Simulation summary

harmonic transition-state theory on rev-vdW-DF2 predicts that the reaction NH3* + F* → NH2* + HF* on the Hf/N-terminated HfN(100) surface (remark: this method missed its lab check on barriers; freeing the products takes more than this barrier; the path's real top is probably higher; only an estimate, as no saddle converged; a reactant or product has no intact minimum) has a base-10 logarithm of the per-site forward rate constant in s⁻¹ at 200 °C and unit coverages of -4.7, a base-10 logarithm of the per-site forward rate constant in s⁻¹ at 300 °C and unit coverages of -1.6 and a base-10 logarithm of the per-site forward rate constant in s⁻¹ at 400 °C and unit coverages of 0.5.